Task: estimate the TM result for Ba3AsClBr2 (space group P4/mmm).
Answer: average volume per atom 39.5 Å³ per atom

Q: What does PBEsol give for monoclinic Ca₂MoAgO₆ (space group No. 12)?
A: The average volume per atom is 12.8 Å³ per atom.

Q: What does PET-OMat-S (machine-learned potential) give for FeCo4Ni (space group P6/mmm)?
A: The average volume per atom is 11.1 Å³ per atom.

Task: estimate the PET-OMat-S (machine-learned potential) result for orthorhombic Co₆Cu₂AgAl₆ (space group No. 69).
Answer: average volume per atom 12.7 Å³ per atom

Task: estimate the PET-OMat-S (machine-learned potential) result for orthorhombic ordered MnAl₂.₅Ga₀.₅ (space group No. 55) (remark: not the ground state).
Answer: average volume per atom 14.5 Å³ per atom

Task: estimate the MACE-MPA-0 (machine-learned potential) result for VRu2Zn (space group Fm-3m).
Answer: average volume per atom 13.7 Å³ per atom

Q: What does r²SCAN give for orthorhombic ordered Hf₂In₀.₅Ga₀.₅ (space group No. 65) ([010] axis strained uniaxially by +2.4%)?
A: The average volume per atom is 20.8 Å³ per atom.

Q: What does PET-MAD-S 1.6 (machine-learned potential) give for cubic Ag₄HF₃ (space group No. 221)?
A: The average volume per atom is 14.3 Å³ per atom.

Task: estimate the EAM (force field) result for orthorhombic Ag₃Cu₃Pt (space group No. 63) ((100) biaxial strain, ε = -0.5%).
Answer: average volume per atom 14.3 Å³ per atom

Q: What does PBEsol give for tetragonal FePtPdCo (space group No. 119)?
A: The average volume per atom is 13.0 Å³ per atom.

Task: estimate the rVV10 result for monoclinic C₅H₈Se₃ (space group No. 15).
Answer: average volume per atom 12.8 Å³ per atom

Q: What does PBE+U give for hexagonal Er₃Gd₂Si₃C (space group No. 193)?
A: The average volume per atom is 22.1 Å³ per atom.

Task: estimate the PET-OMAD-S (machine-learned potential) result for monoclinic ordered Cd₀.₂₅Hg₀.₇₅Sn₀.₅Si₀.₅P₂ (space group No. 5).
Answer: average volume per atom 22.9 Å³ per atom

Task: estimate the optB88-vdW result for rhombohedral GaSiP (space group No. 160).
Answer: average volume per atom 20.8 Å³ per atom

Q: What does PET-OMat-S (machine-learned potential) give for cubic TaWNiAl (space group No. 216)?
A: The average volume per atom is 15.1 Å³ per atom.

Task: estimate the HSE06 result for NaYIn2I6 (space group R3).
Answer: average volume per atom 44.0 Å³ per atom